1. Hf2InN2 in P2/m: DFT (LDA) (remark: doubtful: the cell and its end members may not have kept one structure) energy of mixing ΔE_mix (reference states: In3N2 and Hf3N2, both in space group R-3m) -161.6 meV/atom